Simulation summary

Formula  Space group  System  Functional  Remark  Result
VTe5  Cmcm  isolated sheet, 2 ML  r2SCAN+D3(BJ)  -  density of states within about 0.2 eV of the Fermi energy 0.159 states/eV per atom; maximum local spin moment 1.611 Bohr magnetons
Rh2ZnGe  P4/mmm  (110) face, 6.4 Å thin film  DFT-LDA  -  density of states within about 0.2 eV of the Fermi energy 0.504 states/eV per atom
Cu4Al  P2_1/m  (100) face, 8.4 Å thin film  DFT-LDA  -  density of states within about 0.2 eV of the Fermi energy 0.392 states/eV per atom
IrPt4Ni5  P4/mmm  -  DFT (PBEsol)  -  density of states within about 0.2 eV of the Fermi energy 1.488 states/eV per atom; spin polarization near the Fermi level -23.85 %; polycrystalline shear modulus in the Voigt-Reuss-Hill approximation 113.1 GPa; VRH-averaged elastic modulus E 296.8 GPa; elastic constant C11 449.5 GPa; elastic constant C12 161.3 GPa
Ir2Cu3  R-3m  -  HISS  -  density of states within about 0.2 eV of the Fermi energy 0.384 states/eV per atom
L10 NbIr  -  -  HSE06 hybrid DFT  -  density of states within about 0.2 eV of the Fermi energy 0.652 states/eV per atom; Fermi-surface average of vF 7.420 10⁵ m/s
BaPd2SnSb  P4/nmm  (100) face, 7.0 Å thin film  HISS  -  density of states within about 0.2 eV of the Fermi energy 0.505 states/eV per atom
auricupride (AuCu3)  -  (311) face, 5.6 Å thin film  r2SCAN+SOC  doubtful  density of states within about 0.2 eV of the Fermi energy 0.374 states/eV per atom
Mg2PdGa3  P6_3/mmc  (10-10) face, 13.6 Å thin film  GAM  -  density of states within about 0.2 eV of the Fermi energy 0.267 states/eV per atom
ScCoTiSi2  C2/m  (010) surface, 3.9 Å film  r2SCAN meta-GGA  -  density of states within about 0.2 eV of the Fermi energy 0.956 states/eV per atom
CoAg3Cu2  C2/m  (100) face, 4.1 Å thin film  PBEsol+SOC  -  density of states within about 0.2 eV of the Fermi energy 0.818 states/eV per atom; maximum local spin moment 1.682 Bohr magnetons; maximum on-site orbital magnetic moment (absolute value) 0.157 Bohr magnetons
InAu2SbBi2  R3m  -  BLYP  -  density of states within about 0.2 eV of the Fermi energy 0.475 states/eV per atom